Crystal & System & Method & Remark & Zinc 2p core-level binding energy minus its mean value in the film without defects [eV] \\
\hline
amorphous InGaZnO$_4$ with a low mass density of 4.75 g cm⁻³ & Zn atom (with a share of the trapped electrons; neighbours O at 1.87 and 1.95 Å; nearest metal Ga at 2.51 Å; 1.34 Å from the defect) at an O vacancy (charge 0; the missing O was bonded to 2 Ga and 1 Zn; nearest metals Zn at 1.3 Å, Ga at 1.6 Å, Ga at 1.7 Å, Ga at 3.5 Å and In at 3.8 Å) & r²SCAN ΔSCF & not checked against measurements; a learned potential made the glass & 0.50 \\